Computed values

formula  symmetry  functional  remark  energy of mixing from Sb and Bi in the Im-3m structure [meV/atom]
BiSb3  Fm-3m  PET-OMat-S (machine-learned potential)  doubtful: the cell and its end members may not have kept one structure  6.860